DFT results

1. lanthanum cobalt germanide (La₅CoGe₂) in Pbam, #55: r²SCAN field gradient Vzz (Co) 14.2 ×10²¹ V/m², field gradient's asymmetry (Co) 0.15, quadrupole coupling size (Co) 144 MHz, highest NQR line (Co) 30.8 MHz, field gradient Vzz (Ge) 3.29 ×10²¹ V/m², field gradient's asymmetry (Ge) 0.90
2. Sc2NSe in R-3m: r²SCAN wavelength (dip in reflectance) 710 nm, reflectance (dip in reflectance) 21 %
3. zirconium ruthenium chloride (Zr₆RuCl₁₅) in Im-3m, #229: r2SCAN+rVV10 states at the Fermi level per eV per atom of its element (Zr 4d) 1.17, states at the Fermi level per eV per atom of its element (Ru 4d) 0.026, states at the Fermi level per eV per atom of its element (Cl 3p) 0.067
4. calcium palladium silicide (CaPdSi₂) in Cmcm, #63: r²SCAN states at the Fermi level per eV per atom of its element (Ca 3d) 0.26, states at the Fermi level per eV per atom of its element (Pd 4d) 0.21, states at the Fermi level per eV per atom of its element (Si 3p) 0.33
5. C₆H₄CaN₂O₅ in P2₁/c, #14: r2SCAN+rVV10 elastic constant (C11) 61.4 GPa, elastic constant (C12) 10.6 GPa, elastic constant (C13) 20.2 GPa, elastic constant (C22) 62.9 GPa, elastic constant (C23) 28.5 GPa, elastic constant (C33) 83.6 GPa
6. Sc₆AsP₂Se₃ in C2/m, #12: r²SCAN permittivity at 633 nm (ε1) 5.5, permittivity at 633 nm (ε2) 5.3
7. C₁₀H₁₄N₈NiO₂ in C2/m, #12: r2SCAN+rVV10 field gradient Vzz (Ni) 1.53 ×10²¹ V/m², field gradient's asymmetry (Ni) 0.68, quadrupole coupling size (Ni) 6.01 MHz, highest NQR line (Ni) 3.23 MHz, field gradient Vzz (O) -11.0 ×10²¹ V/m², field gradient's asymmetry (O) 0.78
8. lithium strontium mercury antimonide (Li₃Sr₂HgSb₄) in P-4m2, #115: r2SCAN+rVV10 unscreened plasma energy of free electrons 4.50 eV, least unscreened plasma energy over polarisations 0.23 eV, lowest plasmon 12.28 eV, sunlight absorbed by an opaque piece 53 %, daylight through a 10 nm film 43 %, width of hyperbolic range 1.01 eV